formula; method; remark; thermochemical threshold at 0 K [eV]
ionizing collision of an electron with a free IF5 molecule producing IF4 + F⁺ + 2e; CCSD(T)//ωB97X-D3(BJ); not checked against measurements; 21.30